Computed values

crystal; symmetry; functional; result
monoclinic HgSbI; C2/m; r²SCAN+rVV10; "nearest-neighbour bond length d(Hg–Sb) 2.70 Å; nearest-neighbour bond length d(Hg–I) 2.95 Å"
monoclinic Ca3Ag3In; C2/m; r²SCAN; "unscreened plasma frequency 3.51 eV; root-mean-square Fermi velocity 4.64 ×10⁵ m/s; λ × ρ0 20.5 ×10⁻¹⁶ Ω m²; minimum plasma frequency 2.63 eV; max. plasma freq. 4.14 eV; resistivity scaling figure of merit ρλ for the best axis 15.2 ×10⁻¹⁶ Ω m²"
tetragonal spinel Mn2FeO4; -; r²SCAN+U; heat of formation -1.9 eV atom⁻¹
rhombohedral Cs4LaAc3S8; R-3m; r²SCAN+rVV10; compression modulus 39 GPa
La4YS4; I4/m; r²SCAN+rVV10; "interband imaginary permittivity ε″ at 0.5 eV 58; interband imaginary permittivity ε″ at 0.75 eV 41; interband imaginary permittivity ε″ at 1 eV 23; interband imaginary permittivity ε″ at 1.25 eV 12; interband imaginary permittivity ε″ at 1.5 eV 8.0; interband imaginary permittivity ε″ at 2 eV 4.1"
orthorhombic Hf4CN; Imma; r²SCAN; "C11 286 GPa; C12 53.9 GPa; C13 152 GPa; C22 275 GPa; C23 162 GPa; C33 173 GPa"
C28H26N2O4Ti; C2; r²SCAN+rVV10 shifted to the HSE06 gap; "refractive index extrapolated to infinite wavelength 1.81; electronic part of the relative permittivity (εel) 3.28; refractive index at 589 nm 1.87; optical birefringence (λ → ∞) 0.119; birefringence Δn at 589 nm 0.152; V-number 17"
Ni2Pt8Au; C2/m; r²SCAN + spin-orbit coupling; "orbital moment μL of Ni for b-axis magnetisation -0.008 Bohr magnetons; orbital moment μL of Au for b-axis magnetisation 0.000 Bohr magnetons; orbital magnetic moment of nickel with spins along [0.08 0 1] 0.005 Bohr magnetons; orbital magnetic moment of gold with spins along [0.08 0 1] 0.004 Bohr magnetons"
Pd4InBi; C2/m; r²SCAN; "⟨q_Bader⟩(Pd) -0.32 e; ⟨q_Bader⟩(In) 0.77 e; ⟨q_Bader⟩(Bi) 0.50 e"
rhombohedral Tl4SrCl6; R-3c; r²SCAN+rVV10; "nearest-neighbour bond length d(Sr–Cl) 2.85 Å; nearest-neighbour bond length d(Tl–Cl) 3.18 Å"
tetragonal BaRhIn5; P4/mmm; r²SCAN; "shear modulus of elasticity 34.0 GPa; modulus of elasticity 84.2 GPa; Poisson's coefficient ν 0.24; volumetric mass density 7.45 g/cc; hydrostatic bulk modulus 53.9 GPa; elastic anisotropy index Aᵁ 0.02"
trigonal BaPa2O6; P-3m1; r²SCAN; "electron DOS effective mass 23 m_e; effective density of states for electrons at T = 300 K 2.8e+21 per cm³; ΔE to next CB 0.00 eV; effective mass (holes) 2.5 m_e; valence-band density-of-states effective mass 7.8 m_e; VB effective density of states at 300 K 5.4e+20 per cm³"
BaZnSn2F8; P-1; r²SCAN+rVV10; compression modulus 34 GPa
orthorhombic iron thiogermanate; Pnma; r²SCAN; compression modulus 67 GPa
cubic Sr4Ru6O18Cl; I23; r²SCAN; volume per atom 14 Å^3/atom
La6AsO12; R-3; r²SCAN; "nearest-neighbour bond length d(As–O) 1.88 Å; nearest-neighbour bond length d(La–O) 2.32 Å"